First-principles data

compound; symmetry; system; theory; electronic DOS in a window of about ±0.2 eV centered on the Fermi energy [states/eV per atom]
CsCl-type RhGa; -; (110) facet, 10.6 Å film; PBEsol; 0.368
Ga1 Rh1 Zr4; I422, No. 97; (100) facet, 9.9 Å film; r²SCAN; 0.957